When LaTe3 (Cmcm) is calculated with vdW-DF-C09, the atomic volume is 32 Å³ per atom.
We ran DFT (PBE) on InGaPAs (#31) and found that its atomic volume is 25 Å³ per atom.
When Ge3C (P-4m2) is calculated with GFN1-xTB (tight binding), the atomic volume is 18 Å³ per atom.
When GaAl2BP4 (Pm) is calculated with DFT (PBE), the atomic volume is 18 Å³ per atom.